Simulation summary

rev-vdW-DF2 gives a neutral Sc vacancy in O3-NaScO2 in R-3m (28-atom cell, from the pure elements) (remark: doubtful: it includes the strain energy of another functional's geometry) an E_f of 13.08 eV.
DFT (PBEsol) gives the (11-20) face of Ga3P2As in P3m1 (3.9 Å film) a calculated smallest direct gap of 1.896 eV.
r2SCAN meta-GGA predicts that the (001) surface of SrSi2 in P4132 (8.2 Å film) has a mean nearest-neighbour distance of 2.596 Å, a distance between the top and bottom atomic planes of the slab of 6.893 Å and a shortest interatomic distance of 2.309 Å.
DFT (PBEsol) predicts that an Al atom occupying a Zn lattice site (AlZn) in Mg3ZnS4 in Pm-3m (1 in 4) has an a-axis length of 5.146 Å, a ⟨d⟩ from the doped site to its 6 NNs of 2.473 Å and a volume change per atom of 0.348 %.